Simulation summary

With DD-PBE0, we obtain for interstitial As at the Σ5 (310)[001] symmetric tilt grain boundary in diamond-cubic Si (charge 0, one solute atom per 0.94 nm²) (remark: not checked against measurements) a min E_seg vs. interstitial solute in bulk Si (E_seg < 0: segregation favored) of -1.42 eV.